ZnC4H4O4 in C2 by PBEsol (remark: without LO-TO splitting) → top zone-centre optical mode 3023 cm-1